DFT results

## calcium difluoride (CaF2), (111)-oriented film, t ≈ 9 Å, outermost F atoms replaced with Cl
GGA-PBEsol results
conduction band minimum below the vacuum level: 2.94 eV

## Cu4OS [P-43m], (110) surface, 6.4 Å film
GGA-PBEsol results
conduction band minimum below the vacuum level: 4.65 eV